A (0001) film of Cu1 Pt2 (thickness: approx. 13 Å) was studied in HSE12 (remark: doubtful), where its density of states within about 0.2 eV of the Fermi energy equals 0.532 states/eV per atom.
Within HSE06, the Au1 In4 Ni2 (101̄1) surface (space group R3̄m, rhombohedral) (slab thickness = 10.7 Å) (remark: doubtful: it includes the strain energy of another functional's geometry) is found to have a surface energy γ of 0.8 J m⁻².
Within PBEsol+D3(BJ), CdHg3ZnTe5 (space group R3m) (remark: doubtful: it includes the strain energy of another functional's geometry) is found to have a ΔEf of -0.1 eV atom⁻¹.
Within PBEsol+DMFT, Fe2 Pr1 Si2 (space group I4/mmm, tetragonal) is found to have a largest long-lived d-shell local moment in the paramagnetic state of 0.300 Bohr magnetons, a largest instantaneous d-shell moment m_inst of 1.713 Bohr magnetons and a mass enhancement m*/m of 1.358.